HSE06 gives CeMgInCl6 [P-31c] a calculated band gap of 4.37 eV.

r2SCAN+rVV10 gives Y$_3$SbP [Pnma, no. 62] an electrons per atom (filled shells, P 3p) of 3.8 and a band centre from the Fermi level (filled shells, P 3p) of -3.29 eV.